Computed values

With DFT-LDA, we obtain for Si$_{2}$SeO$_{3}$ in C2 (remark: doubtful: it includes the strain energy of another functional's geometry) a formation energy per atom of -2.28 eV atom⁻¹.